First-principles data

| Crystal | Space group | System | lab value | Method | Remark | Result |
|---|---|---|---|---|---|---|
| WMoTe4 | P-6m2 | - | - | rev-vdW-DF2 | - | volume 25.4 Å³/atom |
| CoCuSn2 | P-6m2 | -2% uniaxial strain along [11-20] | - | DFT (PBE) | - | electronic DOS in a window of about ±0.2 eV centered on the Fermi energy 0.767 states/eV per atom; strain energy per atom 1.524 meV/atom; uniaxial stress (tension positive) -1.259 GPa |
| TiSi4C5 | Imm2 | - | - | r2SCAN meta-GGA | - | effective mass of electrons 0.39 m0 |
| ordered W0.5Mo0.5O3 | Imma | - | - | r2SCAN meta-GGA | doubtful | effective mass of electrons 0.26 m0 |
| cobalt(II) oxide | P42/mmc | - | - | DFT (PBE) | doubtful | net magnetization 0.21 μB per atom |
| silver iodide | Fm-3m | - | AgI (β, P63mc): shear modulus 4.4 GPa, Young's modulus 12 GPa | GFN1-xTB (tight binding) | - | Voigt–Reuss–Hill shear modulus 16.78 GPa; E_VRH 46.00 GPa; elastic stiffness constant C11 96.44 GPa; elastic stiffness constant C12 40.49 GPa; elastic stiffness constant C44 11.76 GPa |
| LiOsSi2O6 | Fm-3m | - | - | MACE-MPA-0 (machine-learned potential) | - | minimum optical phonon frequency ω_min at the Γ point (imaginary modes negative) -279.8 cm⁻¹ |
| ordered PtGe0.5Si0.5 | P21/m | - | - | r2SCAN meta-GGA | doubtful: it includes the strain energy of another functional's geometry | formation enthalpy -0.59 eV/atom |
| titanium dioxide | P42/nmc | - | TiO2 (anatase, I41/amd): band gap 3.2 eV | GW (G₀W₀@PBE) | - | computed band gap 3.80 eV |
| Ta2MoIn | Fm-3m | - | - | DFT (PBE) | - | volume 18.2 Å³/atom |
| CdMnSSe | R3m | +1% biaxial strain in the (0001) plane | - | SevenNet-0 (machine-learned potential) | - | strain energy per atom 1.582 meV/atom; average in-plane stress (tensile positive) 1.227 GPa |
| Sc2O2Se | I4/mmm | at 15 GPa | - | DFT (PBEsol) | - | direction-averaged hole mass mh (harmonic mean) 0.440 m0 |